DFT results

According to DFT-HSE06, oxygen vacancy in amorphous In–Ga–Zn–O (In:Ga:Zn = 1:1:4) (remark: a learned potential made the glass; not checked against measurements; the RPA puts such levels lower in energy) has a σ[ε(+2/0)] over samples, each charge at its lowest-energy site of 0.16 eV.

At the RPBE + dilute-defect thermodynamics level, AuAl (space group P21/m) (0.2 at.% excess Au, cell with β = 92°) (remark: the same calculation in r2SCAN missed its lab check on diffusion in compounds; a lower path may exist) shows an effective activation energy at 300 °C of diffusion by the Au vacancy, formation plus migration (across (001)) of 2.29 eV, an effective activation energy at 300 °C of diffusion by the Al antisite-vacancy pair, formation plus migration (across (001)) of 3.97 eV, an effective activation energy at 300 °C of diffusion by the Au antisite-vacancy pair, formation plus migration (across (001)) of 0.87 eV, an effective activation energy at 300 °C of diffusion by the divacancy, formation plus migration (across (001)) of 1.89 eV and an effective activation energy at 300 °C of diffusion by the Al interstitial, formation plus migration (across (001)) of 2.88 eV.

According to LAK on r2SCAN geometries, an O atom (bonded to 2 In and 2 Ga; 3.22 Å from the defect) at an O vacancy (charge 0; the missing O was bonded to 2 In and 1 Ga; nearest metals Ga at 1.4 Å, In at 1.8 Å, In at 2.3 Å, Zn at 2.7 Å and Zn at 3.4 Å) in amorphous InGaZnO_x (In/Ga/Zn molar ratio 4/2/3) (remark: such values missed their lab check; a learned potential made the glass) has a ¹⁷O NMR quadrupolar coupling parameter C_Q of 4.26 MHz.

At the DFT-r2SCAN level, a Zn atom (bonded to 4 O; 3.95 Å from the defect) at an O vacancy holding one H (charge +1; as H on metal; the missing O was bonded to 2 In and 1 Ga; nearest metals Ga at 1.7 Å, In at 2.1 Å, In at 3.3 Å, In at 3.5 Å and Ga at 3.6 Å) in amorphous InGaZnO_x (In/Ga/Zn molar ratio 2/3/1) (remark: such values missed their lab check; a learned potential made the glass) shows a C_Q(⁶⁷Zn) of -20.8 MHz and a ηQ of 0.81.

At the RPBE//rev-vdW-DF2 level, CH3CH(CH3)N on Ni/Si-terminated NiSi(111) (remark: the same calculation in rev-vdW-DF2 missed its lab check) shows a formation energy (gas-phase references: CH4, NH3, H2) of 2.42 eV.

According to PW6B95-D3(BJ)//ωB97X-D3(BJ), the addition RuO4(g) + NH3(g) → RuO2(NH2O)(OH)(g) (remark: not checked against measurements; part of the path wasn't followed, so the barrier may be higher) has an enthalpy barrier at 298 K with respect to the free reactants on the singlet potential energy surface of 77.5 kJ/mol.

At the B3LYP-D4/C-PCM with no outer waters level, the aqueous [VO(H3SiO4)(OH)2] complex (tetrahedral, singlet, ligand bound by 1 O, protonated at O ×3; ligand, in any protonation state: silicate) shows a bond length between V and the ligand O atom of 1.775 Å, a V–O bond length for the oxo ligand of 1.574 Å and a V–OH distance of 1.768 Å.

At the optB88-vdW//rev-vdW-DF2 level, the Langmuir–Hinshelwood step SiCH3* + H* → CH4* + Si* on Si-terminated tetragonal MoSi2(112) (remark: not checked against measurements; the surface itself rearranges) shows a reaction energy for separately adsorbed reactants and products of 0.34 eV.

At the r2SCAN + a Boltzmann size-effect model level, tetragonal Al2Zn2Ca (space group I4/mmm) (J ∥ [010] on (101), single crystal, Fuchs-Sondheimer-type diffuse surfaces with p = 0) (remark: not checked against measurements; its bulk resistivity comes from a calculation that missed its lab check) shows a ρ(295 K) of a square wire, w = h = 5 nm of 29.0 μΩ-cm, a ρ(295 K) of a square wire, w = h = 10 nm of 18.4 μΩ-cm and a ρ(295 K) of a square wire, w = h = 20 nm of 12.9 μΩ-cm.

At the transition-state theory on PBE0-D3(BJ) level, the gas-phase reaction SiMe(NMe2)3 + NH3 → Si(NH2)(NMe2)3 + CH4 (remark: not checked against measurements; the barrier from the reactants' complex may be much higher) shows a log10 of the pseudo-first-order rate constant in s⁻¹ at 100 Pa of co-reactant and 200 °C of -22.8, a log10 of the pseudo-first-order rate constant in s⁻¹ at 100 Pa of co-reactant and 300 °C of -18.4 and a log10 of the pseudo-first-order rate constant in s⁻¹ at 100 Pa of co-reactant and 400 °C of -15.3.

At the PBE0-D3(BJ)//ωB97X-D3(BJ) level, the dissociative attachment process e + Co(O)H → H⁻ + CoO in the gas phase (remark: not checked against measurements; the double hybrid and the other functionals disagree) shows a thermochemical threshold at 0 K of 1.88 eV.

According to r2SCAN+rVV10, a 5-atom Ni cluster on monolayer 1T-HfS2 (lowest heaped or upright form) has a d_min(Ni-Ni) in the cluster of 2.28 Å, a shortest bond length to surface S of 2.08 Å, a Bader charge transfer from the cluster to the support (positive when the cluster loses electrons) of 0.75 e, a net Hirshfeld spin moment of the cluster of 2.1 μ_B and a cluster–support adhesion energy, E_adh (gas-phase cluster fixed in the adsorbed geometry as reference, positive for binding) of 8.74 eV.

According to r2SCAN+rVV10, Cr-doped wurtzite AlN with Cr on 16.7% of cation sites (stress-free, one Al40Cr8N48 SQS, homogeneous ferroelectric reversal along the path through the layered-hexagonal nonpolar reference) (remark: an electronic state is unsure) has an average displacement of the anions with respect to the cations of 1.120 Å and a Z* of an anion averaged over its travel of -2.97 e.

At the r2SCAN + Boltzmann transport with a constant mean free path level, hexagonal Pb3Zr5Te (space group P6_3/mcm) (DFT-r2SCAN optimised crystal structure) (remark: not checked against measurements) shows a relative resistivity change in a transverse magnetic field (orbital effect, averaged over three axes, B times mean free path of 100 T nm) of 3.6 %, a relative resistivity change in a transverse magnetic field (orbital effect, averaged over three axes, B times mean free path of 1000 T nm) of 130 %, an ordinary (orbital) longitudinal magnetoresistance averaged over three axes at a field–mean-free-path product of 100 T nm of 1.5 % and an ordinary (orbital) longitudinal magnetoresistance averaged over three axes at a field–mean-free-path product of 1000 T nm of 38 %.

According to RPBE on rescaled r2SCAN geometries, boron trapped by the scandium vacancy in cubic ScAl3 (space group Pm-3m) (remark: not checked against measurements; a site further from the vacancy may bind it more) has a base-10 logarithm of the number of vacancies per host atom needed to bind half of the boron atoms at 100 °C of -0.8, a base-10 logarithm of the number of vacancies per host atom needed to bind half of the boron atoms at 400 °C of -1.0 and a base-10 logarithm of the number of vacancies per host atom needed to bind half of the boron atoms at 800 °C of -1.1.

At the r2SCAN+rVV10 level, single Pd atom on freestanding 1T-HfS2 monolayer with one S vacancy in the top S layer (relaxed adsorption geometry, approach from above, periodic sheet of 47 atoms) shows a HOMO energy relative to the vacuum level on the atom's side of -6.43 eV and a bottom empty electronic level, measured from the vacuum level on the side where the atom sits of -4.92 eV.

At the rev-vdW-DF2//r2SCAN+rVV10 level, the reaction [CH2S]H* + RuO4 → [CH2S]ORuO2(OH)* at a full inhibitor layer of methanethiol (bound by MeSH → CH3S* + ½ H2; 6.1 per nm²) on clean Cu(111) (slab cell with a surface area of 1.48 nm²) (remark: not checked against measurements) shows an apparent activation energy relative to the separated reactants of 0.25 eV and an E(adsorbed products) − E(separated reactants) of -1.18 eV.

According to HSE06 on r2SCAN geometries, an O atom (bonded to 2 Ga and 2 Zn; 3.57 Å from the defect) at interstitial H (charge +1; as a hydroxyl; nearest metals Zn at 2.3 Å, Zn at 2.6 Å, Zn at 2.6 Å, In at 2.7 Å and In at 2.8 Å) in amorphous InGaZnO_x (In/Ga/Zn molar ratio 1/1/2) (remark: such values missed their lab check; a learned potential made the glass) has a ¹⁷O NMR quadrupolar coupling parameter C_Q of 3.01 MHz.

According to RPBE-D3//r2SCAN+rVV10, SiCl4 adsorbed on bare β-Si3N4(0001) (coverage 0.67 per nm², intact) (remark: not checked against measurements; the surface is metastable, as it has a lower form; at best metastable, as a reacted form is lower in r2SCAN+rVV10) has an adsorbate binding energy Eb (more negative = stronger binding) of -2.29 eV.

According to RPBE//r2SCAN+rVV10, the reaction OH* + CF3COOH → O2CCF3* + H2O (surface group's replacement) on hydroxylated m-HfO2(-111) (2.3 terminal OH nm⁻², 2.3 bridging OH nm⁻²) (lateral cell area of 1.31 nm²) (remark: not checked against measurements; a more strongly bound state lies off this path) has an adsorption energy before reaction (negative if bound) of 0.15 eV.

According to ωB97M-V/C-PCM//B3LYP-D4, the reaction in water in which peracetic acid oxidizes the Si–Si bond of SiH2(OH)–SiH2OH (a molecular model of silicon) (extra explicit H2O: 3, etchant: 1 mol/L, reaction type: multistep oxidation) (remark: this method missed its lab check) has a Gibbs free energy of the reactant complex relative to the separated reactants at 25 °C of 22.3 kJ/mol, a Gibbs free energy of the first transition state (Si-O bond formation and 2 H transfers) relative to the separated reactants at 25 °C of 71.9 kJ/mol, a ΔG(separated reactants → intermediate adduct) at 25 °C of 68.3 kJ/mol, a ΔG(TS2) vs. separated reactants (Si–O forming, Si–Si and O–O breaking, 25 °C) of 78.7 kJ/mol and a ΔGPC relative to isolated reactants (T = 25 °C) of -564.3 kJ/mol.

According to LAK ΔSCF on r2SCAN geometries, an In atom (with a share of the trapped electrons; neighbours O at 2.15, 2.29, 2.31 and 2.54 Å; nearest metal In at 2.86 Å; 3.44 Å from the defect) at interstitial H (charge -1; as a hydroxyl; nearest metals In at 2.6 Å, Zn at 2.6 Å, Ga at 3.0 Å, Ga at 3.0 Å and Ga at 3.1 Å) in low-density amorphous InGaZnO4 (5.24 g/cm³) (remark: not checked against measurements; a learned potential made the glass; metals trap two of the electrons, and in HSE06 such forms are almost never as stable as charge +1; without the cell's charged background, about 0.2 eV higher per unit of positive charge) has an In 3d core-level shift (CLS) from the mean In binding energy in the pristine film of -0.17 eV.

According to RPBE//rev-vdW-DF2, the reaction tmm* → CH2C(CH)CH2* + H* on Ru(0001) (tmm: trimethylenemethane) has an Ea from the adsorbed reactant of 0.88 eV.

At the HSE06 + transition-state theory with a kT/h prefactor level, a regular C–C bond in the near-interface region of SiO2-covered 4H-SiC polar surfaces (structural model 4) (1.1 Å into the 4H-SiC from interface 1, the Si face, (0001), of 4H-SiC against SiO2, total charge 0, reaction: C-C + H2O → C-OH + H-C) (remark: one path at one site in one model; not checked against measurements) shows a log10(k_forward [s⁻¹]), ZPE included, at 125 °C of -30.9, a log10(k_forward [s⁻¹]), ZPE included, at 400 °C of -12.8, a log10(k_reverse [s⁻¹]) at 125 °C, incl. ZPE of -11.1 and a log10(k_reverse [s⁻¹]) at 400 °C, incl. ZPE of -1.1.

According to rev-vdW-DF2//r2SCAN+rVV10, trichloro(cyclopentadienyl)hafnium adsorbed on clean Mo(110) (slab cell with a surface area of 1.12 nm²) (remark: this method missed its lab check on desorption; the adsorbed molecule has a nearly broken bond) has a ΔE_ads for the molecularly adsorbed state (negative = stable) of -2.90 eV.

At the CCSD(T)//PBE0-D3(BJ) level, the gas-phase reaction [InMe2(OAc)]2 → 2 InMe2(OAc) (remark: not checked against measurements) shows a heat of dissociation at 298 K of 90.3 kJ/mol.

According to DFT-r2SCAN, the Zr adatom on ZrSi2(021) (C49 structure, Si-terminated) (ideal bulk termination) (remark: this method missed its lab check on pure metals' adatoms; a lower path may exist; a lower form of the defect may exist; uses lower magnetic states in which it wasn't relaxed; another, rearranged cut of this plane is lower; this ideal face wouldn't be stable in equilibrium) has a migration barrier across [100] of 1.75 eV and a diffusion activation energy Q = E_f + Em across [100], stoichiometric crystal at 300 °C of 3.74 eV.

At the rev-vdW-DF2 level, CH3CHCH(a) → CH3CCH(a) + H(a) on NiAl(110)-Al/Ni (remark: this method missed its lab check) shows an Ea from the adsorbed reactant of 0.67 eV.

According to LAK ΔSCF on r2SCAN geometries, the nearest metal to an H on metal at interstitial H (charge -1) in amorphous InGaZnO_x (In/Ga/Zn molar ratio 4/1/1) (remark: not checked against measurements; a learned potential made the glass; without the cell's charged background, about 0.2 eV higher per unit of positive charge; some sites include a lasting rearrangement of the glass; most sites probably have a lower form) has a ΔEB(Zn 2p) relative to the Zn average in the defect-free film (mean of 5 sites where the atom is Zn) of -0.01 eV, a Zn 2p XPS binding-energy shift from the element's average in the defect-free film (lowest of 5 sites occupied by Zn) of -0.15 eV and a ΔBE(Zn 2p) relative to the Zn mean in the defect-free film (max of 5 Zn sites) of 0.09 eV.

At the r2SCAN+rVV10 level, the TaN/o-Hf0.5Zr0.5O2/TaN stack in short circuit ((001)-oriented Pca2_1 film, Ta-terminated (111) electrodes) (8 cation planes thick, ordered alloy, rock-salt TaN strained to fit the film, abrupt single-domain model, polarization counted from cubic fluorite, at the interface that the polarization points toward) (remark: not checked against measurements; an electrode reconstructed) shows a N_contacts/A for Hf(film)–Ta(electrode) of 15.1 per nm², a shortest contact distance between film Hf and electrode Ta atoms of 2.92 Å and an average Hf(film)–Ta(electrode) contact distance of 3.36 Å.

According to rev-vdW-DF2, Ti(NH3)I4(a) → Ti(NH2)I4(a) + H(a) on TiN(100)-N/Ti has a r(N···H) of the scissile bond in the transition structure of 1.39 Å, a magnitude of the TS imaginary frequency with the slab atoms held fixed of 1421 1/cm, a net QTAIM charge on the adsorbate in the transition state of -0.62 e and a zero-point energy contribution to the forward activation barrier of -0.16 eV.

According to DFT-PBEsol, baddeleyite-type (P21/c) ZrO2 with Sn substituting 3.12% of the cations and uncompensated vacancies on 3.12% of the O sites (σ = 0, single SQS configuration, Zr31SnO62) (remark: not checked against measurements) has a mean static relative permittivity at constant strain of 20.9, a one third of the trace of the optical dielectric tensor of 5.59, a minimum principal static dielectric constant (clamped, constant strain) of 17.5, an ε2^S (static, ε1^S ≤ ε2^S ≤ ε3^S, principal values) of 22.0 and a maximum principal value of the clamped static dielectric tensor (constant strain) of 23.3.